{"formula": "SnSiGe2", "sg": "P-4m2, no. 115", "case": "ε = +3.6% along [001], all other strain components zero", "xc": "r2SCAN", "remark": "without LO-TO splitting", "top zone-centre optical mode [cm⁻¹]": 365}
{"formula": "zirconium platinum germanide ZrPtGe", "sg": "F-43m, no. 216", "xc": "PBE", "remark": "without LO-TO splitting", "top zone-centre optical mode [cm⁻¹]": 203}
{"formula": "CsSe2O6", "sg": "Fd-3m, no. 227", "xc": "PBE", "remark": "without LO-TO splitting", "top zone-centre optical mode [cm⁻¹]": 509}
{"formula": "TaNbC2", "sg": "Pmma", "xc": "SevenNet-l3i5 (machine-learned potential)", "remark": "without LO-TO splitting", "top zone-centre optical mode [cm⁻¹]": 737}
{"formula": "MgGeN2 (magnesium germanium nitride)", "sg": "R3m, no. 160", "case": "(0001) biaxial strain, ε = +2%", "xc": "PBE", "remark": "without LO-TO splitting", "top zone-centre optical mode [cm⁻¹]": 778}
{"formula": "GaB2N2P", "sg": "P3m1", "case": "at 5 GPa", "xc": "LDA", "remark": "without LO-TO splitting", "top zone-centre optical mode [cm⁻¹]": 1129}
{"formula": "LiInO2 (lithium indium oxide)", "sg": "I41/amd, no. 141", "case": "-2% strain applied along the [001] axis", "xc": "PET-OMAD-S (machine-learned potential)", "remark": "without LO-TO splitting", "top zone-centre optical mode [cm⁻¹]": 547}
{"formula": "intermetallic Fe5Pt3Ni4", "sg": "Pm, no. 6", "xc": "MACE-MPA-0 (machine-learned potential)", "remark": "without LO-TO splitting", "top zone-centre optical mode [cm⁻¹]": 228}